Computed values

Within GGA-PBEsol, monoclinic Fe₁₀CoPd (space group No. 12) (under uniaxial strain of -2% in the [010] direction) is found to have a V/N of 11.4 A^3/atom.
hexagonal LaCuGe (space group No. 187) was studied in PBEsol+SOC, where its V/N equals 21.2 A^3/atom.
tetragonal LaNiRhSn₂ (space group No. 129) (biaxial ε_∥ = -1.5%, (001) plane) was studied in PET-OMat-S (machine-learned potential), where its V/N equals 21.0 A^3/atom.
Within r2SCAN+rVV10, V2WSiGe5 (space group P1) is found to have a V/N of 14.2 A^3/atom.
trigonal TaW₂SnS₈ (space group No. 156) was studied in r2SCAN+D3(BJ), where its V/N equals 19.3 A^3/atom.
trigonal Zr₃NbGa₂C₂ (space group No. 164) (ordered P3̄m1 structure with 0% unlike-atom pairs) was studied in GGA-PBEsol, where its V/N equals 16.0 A^3/atom.
Within vdW-DF2, trigonal Nb₂C (space group No. 164) is found to have a V/N of 14.9 A^3/atom.
Within PET-OMat-S (machine-learned potential), hexagonal YLuCu₂Si₂ (space group No. 187) is found to have a V/N of 18.0 A^3/atom.
rhombohedral Ba₂BiTaO₆ (space group No. 148) (under uniaxial strain of -0.8% in the [112̄0] direction) was studied in GGA-PBEsol (remark: doubtful: the cells may differ in a second way, such as a distortion that only some of them made, so their differences needn't come from the stated change), where its V/N equals 15.6 A^3/atom.
tetragonal RuAl₂ (space group No. 139) (under uniaxial strain of -2% in the [110] direction) was studied in AM05, where its V/N equals 13.5 A^3/atom.
Within WC, monoclinic Ti₄Si₃Ge (space group No. 10) (under uniaxial strain of +4.5% in the [100] direction) is found to have a V/N of 15.1 A^3/atom.
monoclinic AlInB₈P₆Sb₄ (space group No. 6) (under uniaxial strain of +2% in the [010] direction) was studied in r²SCAN, where its V/N equals 16.6 A^3/atom.
Within r²SCAN, monoclinic TaWS₅ (space group No. 15) is found to have a V/N of 21.5 A^3/atom.
Within GGA-PBEsol, tetragonal Pb₅Bi₂OSe (space group No. 123) is found to have a V/N of 29.1 A^3/atom.
trigonal W₂Ru₇Ir (space group No. 156) was studied in GGA-PBEsol, where its V/N equals 13.9 A^3/atom.
monoclinic Ti₃ZrS₃Se₅ (space group No. 8) was studied in rev-vdW-DF2, where its V/N equals 21.4 A^3/atom.
orthorhombic Pt₂Ag₅Au₅ (space group No. 47) (under uniaxial strain of +2% in the [010] direction) was studied in MACE-MPA-0 (machine-learned potential), where its V/N equals 17.6 A^3/atom.
cubic LiMgAl₄ (space group No. 216) was studied in r²SCAN, where its V/N equals 18.3 A^3/atom.
Within GGA-PBEsol, SrCo4P3 (space group P4/mmm) is found to have a V/N of 14.0 A^3/atom.
hexagonal Ti₂ScN (space group No. 194) was studied in MACE-MPA-0 (machine-learned potential), where its V/N equals 15.0 A^3/atom.
Within GGA-PBEsol, orthorhombic In₂CuMnS₄ (space group No. 25) is found to have a V/N of 21.9 A^3/atom.
La6BiSbS6 (space group Cm) was studied in MACE-MPA-0 (machine-learned potential), where its V/N equals 33.8 A^3/atom.
Within r²SCAN, trigonal In₃Al₃N₄As₂ (space group No. 156) is found to have a V/N of 16.6 A^3/atom.
Within r²SCAN, rhombohedral Cd₄Be₃S₆Se (space group No. 160) is found to have a V/N of 20.9 A^3/atom.